Computed values

| compound | functional | remark | result |
|---|---|---|---|
| Si0.15625Ge0.8125Sn0.03125/Ge interface, coherently strained to (001)-oriented Ge | HSE06 + SOC | - | Ec(second layer) - Ec(first layer) -0.014 eV; Ev(first layer) - Ev(second layer) -0.080 eV; computed band gap of the first layer 0.811 eV; computed band gap of the second layer 0.716 eV |
| diamond (110)–BePd interface | r2SCAN with HSE06 band edges | this method failed its lab check | electron barrier height 4.35 eV; hole barrier height 0.95 eV |
| P63mc BeO(11-20) on F-43m BP(110) | r2SCAN+rVV10 | - | W_sep 0.06 J m⁻²; closest atomic contact across the interface 1.54 angstrom; interface dipole -1.49 eV |
| a-HfO2 with a largely disordered Lu3Ca metal gate | r²SCAN | a learned potential made the glass | workfunction of the detached gate metal 2.956 eV; work of adhesion Wad for rigid separation 4.666 J m⁻² |
| GaGeTe/InSe bilayer | HSE06 with r2SCAN's spin-orbit shift | - | computed band gap of the bottom layer 2.388 eV; computed band gap of the top layer 1.585 eV |
| cubic Rb2TeCl6 (110) on a tetragonal CuAlS2 (110) substrate | r2SCAN+rVV10 | - | W_sep 0.36 J m⁻²; closest atomic contact across the interface 2.28 angstrom; interface dipole -1.26 eV |
| TiO2 (100) (P42/mnm)/rhombohedral Ba2PCl (10-14) interface | r2SCAN+rVV10 with HSE06 band edges | - | Ev(film) - Ev(substrate) -1.98 eV; Ec(film) - Ec(substrate) -0.42 eV |
| rhombohedral LaAlO3 (01-12) on a cubic Rh (100) substrate | r2SCAN+rVV10 | this method missed its lab check | static dielectric constant κ of the film's parent bulk crystal perpendicular to the interface 25.7; electronic contribution to the film material's bulk dielectric constant along the normal 4.44 |